Q: What does PBEsol ΔSCF on r2SCAN+rVV10 geometries give for a C atom (in a molecule with no bond to the surface; bonded to 3 H and C) of intact adsorbed Pt(MeCp)Me3 on amorphous Al2O3 with 7.2 OH per nm² (coverage 0.90 per nm²) (remark: its lab check passed, but had no case like this; one small patch, and a learned potential made the glass; the surface is metastable, as it has a lower form)?
A: The core-level C 1s binding energy (from the vacuum level of the adsorbate-free surface, calibrated to one measured line) is 289.57 eV.

Task: estimate the r2SCAN ΔSCF on r2SCAN+rVV10 geometries result for a C atom (in CHO; bonded to H and O, and to N of the surface) of reacted CO (turned into CH2NO (with NH2 from the slab, on Si)) on α-cristobalite SiO2(101) slab carrying 4.9 NH2 per nm² of surface (adsorbate coverage of 0.61 per nm²) (remark: its lab check passed, but had no case like this; one of several forms of this termination; the surface is metastable, as it has a lower form; other products may be lower; less sure, as electrons probably drifted into a level that the hole pulls down).
Answer: core-level C 1s binding energy (from the vacuum level of the adsorbate-free surface, calibrated to one measured line) 292.37 eV